At the G0W0 from HSE06 level, RbLiMnO₂ (Amm2) shows a smallest same-spin direct gap from G0W0 on top of HSE06 of 3.05 eV, a CBM exchange splitting (G0W0, HSE06 starting point) of 0.00 eV, a G₀W₀(HSE06) fundamental gap of 2.78 eV and a VBM spin splitting (G0W0, HSE06 starting point) of 0.00 eV.

At the G0W0 from HSE06 level, epsilon-FeO(OH) shows a smallest same-spin direct gap from G0W0 on top of HSE06 of 4.08 eV, a CBM exchange splitting (G0W0, HSE06 starting point) of 0.00 eV, a G₀W₀(HSE06) fundamental gap of 4.05 eV and a VBM spin splitting (G0W0, HSE06 starting point) of 0.00 eV.